crystal  symmetry  method  directional harmonic mean hole mass ⟨1/m_h*⟩⁻¹ [mₑ]  G_VRH [GPa]  E_VRH [GPa]  ν (Hill average)  speed of sound (longitudinal, polycrystalline) [km/s]
NaTlCdSe2  C2/m  DFT-PBEsol  0.464  11.93  31.14  0.305  2.663